Simulation summary

Compound  Symmetry  Functional  Theoretical E_g [eV]
MoPt2Cu  Cmmm  hybrid DFT (HSE06)  0.00